Calculated properties

Compound	Symmetry	Theory	Result	expt.
Zn₂FeCr₃O₈	R3̄m, #166	r²SCAN+U	number of electrons in occupied 2p states per O atom 5.2; centroid of the occupied O 2p PDOS (E_VBM = 0) -3.68 eV	-
rock-salt SrSe	Fm-3m	DFT-HSE06	computed energy band gap 3.06 eV	optical gap = 3.73 eV (NaCl type, 300 K, absorption edge)
C₁₄H₁₁Cl₂NO	Cc, #9	r²SCAN+rVV10 shifted to the HSE06 gap	optical absorption edge at 1 μm⁻¹ (direct transitions only) 4.52 eV; computed absorption threshold measured from the band-gap energy 0.08 eV; optical absorption edge at 10 μm⁻¹ (direct transitions only) 4.69 eV; absorption coefficient at 589 nm from direct transitions 0.00 per μm; ideal solar conversion efficiency of a 0.5 micron thick PV cell without phonon-assisted absorption 0.0 %	-
LaCoNi₂	R3m, #160	DFT-r2SCAN	width of the photon-energy range with hyperbolic dispersion 0.00 eV; ⟨ε2^inter⟩ (800–2500 nm) 43	-